Calculated properties

gaseous Sn(OH)(dmamp)⁺, doublet, cation of: (1-dimethylamino-2-methyl-2-propoxo)(hydroxo)tin
functional: ωB97X-D3(BJ)
shortest Sn–O bond length (central atom to ligand): 1.943 Å
longest Sn–O distance from the central atom to a ligand: 1.953 Å
r(Sn-N): 2.225 Å
minimum bond angle θ(N–Sn–O): 85 degrees
∠(N–Sn–O)_max: 99 degrees
oxygen–tin–oxygen angle: 111 degrees

gaseous Sn(acac)2⁻, doublet, anion of: bis(acetylacetonato)tin
functional: ωB97X-D3(BJ)
shortest Sn–O bond length (central atom to ligand): 2.059 Å
longest Sn–O distance from the central atom to a ligand: 2.718 Å
smallest oxygen–tin–oxygen angle: 71 degrees
maximum bond angle θ(O-Sn-O): 151 degrees

gaseous Sn(OtBu)2, name: bis(tert-butoxo)tin
functional: ωB97X-D3(BJ)
shortest Sn–O bond length (central atom to ligand): 1.957 Å
longest Sn–O distance from the central atom to a ligand: 1.984 Å
oxygen–tin–oxygen angle: 97 degrees

gaseous Sn(OH)(OiPr), name: hydroxo(isopropoxo)tin
functional: ωB97X-D3(BJ)
shortest Sn–O bond length (central atom to ligand): 1.967 Å
longest Sn–O distance from the central atom to a ligand: 1.978 Å
oxygen–tin–oxygen angle: 93 degrees